Simulation summary

GaAl6P7 [Cm, No. 8], Ti replacing Al (Ti_Al) (site 3 of 6), sublattice concentration 1/18
functional: r2SCAN
cell parameter a: 16.86 angstrom
unit cell dimension b: 3.886 angstrom
unit cell dimension c: 9.501 angstrom
mean dopant–neighbour distance over the 4 closest atoms: 2.437 angstrom
change in cell volume per atom: 0.601 %

ZrTiS4 [P-3m1]
functional: PBE+D3(BJ)
cell parameter a: 3.509 angstrom
unit cell dimension c: 11.22 angstrom

IrPd [R-3m, No. 166]
functional: PBEsol
cell parameter a: 2.719 angstrom
unit cell dimension c: 13.32 angstrom
ρ_calc: 17.44 g/cm^3
mean nearest-neighbour distance: 2.719 angstrom
minimum atomic pair distance r_min: 2.719 angstrom

ordered Cd0.6Hg0.4Se0.2Te0.8 [I-4m2, No. 119]
functional: PBE
cell parameter a: 4.648 angstrom
unit cell dimension c: 32.54 angstrom
ρ_calc: 6.271 g/cm^3
mean nearest-neighbour distance: 2.823 angstrom
minimum atomic pair distance r_min: 2.733 angstrom

ordered Si0.5Sn0.5 [R3m, No. 160]
functional: PBEsol
cell parameter a: 4.236 angstrom
unit cell dimension c: 72.76 angstrom

ordered BaHf0.5Zr0.5O3 [P4/mmm, No. 123], In replacing Hf (In_Hf), sublattice concentration 1/4
functional: PBE
cell parameter a: 4.233 angstrom
unit cell dimension c: 8.467 angstrom
mean dopant–neighbour distance over the 6 closest atoms: 2.184 angstrom
change in cell volume per atom: 1.051 %

HfCl4 [P-1], S substituting for Cl (2-fold site), 1 in 24
functional: PBE+D3(BJ)
cell parameter a: 6.189 angstrom
unit cell dimension b: 6.333 angstrom
unit cell dimension c: 7.336 angstrom
mean dopant–neighbour distance over the 2 closest atoms: 2.575 angstrom
change in cell volume per atom: -0.340 %

MgZn2O3 [P31m, No. 157], Al replacing Mg (Al_Mg), sublattice concentration 1/6
functional: PBEsol
cell parameter a: 5.624 angstrom
unit cell dimension c: 5.194 angstrom
mean dopant–neighbour distance over the 4 closest atoms: 1.803 angstrom
change in cell volume per atom: -0.006 %